compound & space group & method & bulk modulus [GPa] \\
\hline
cubic MgCuNiIn & F4̄3m & r2SCAN & 108 \\